Computed values

Q: What does r²SCAN+rVV10 give for a Ti atom (in Br3Ti; bonded to 3 Br, and to 4 Si and 3 Co of the surface) of reacted TiBr4 (split into Br3Ti (on Co and Si) and Br (on Co and Si)) on Si-terminated bare CoSi2(111) surface (outermost trilayer Si-Co-Si) (surface coverage 0.91 nm⁻²) (remark: other products may be lower)?
A: The distance from Ti to its nearest bonded Br neighbour is 2.40 Å, the longest Ti-Br bond distance is 2.67 Å, the distance from Ti to the nearest surface Si atom is 2.56 Å, the longest Ti–Si(surf) bond length is 2.83 Å, the distance from Ti to the nearest surface Co atom is 2.72 Å and the longest Ti–Co(surf) bond length is 3.05 Å.